Simulation summary

Compound	Method	Remark	Log10 of the rate constant in cm³ molecule⁻¹ s⁻¹ (100 °C, high-pressure limit)	Log10 of the rate constant in cm³ molecule⁻¹ s⁻¹ (200 °C, high-pressure limit)	Log10 of the rate constant in cm³ molecule⁻¹ s⁻¹ (300 °C, high-pressure limit)	Log10 of the rate constant in cm³ molecule⁻¹ s⁻¹ (400 °C, high-pressure limit)
gas-phase metathesis of SiH3N(CH3)2 with Al(C2H5)3 yielding SiH2(CH2CH3)(N(CH3)2) and AlH(C2H5)2	transition-state theory with Eckart tunneling on PW6B95-D3(BJ)//ωB97X-D3(BJ)	not checked against measurements	-21.8	-20.7	-20.0	-19.4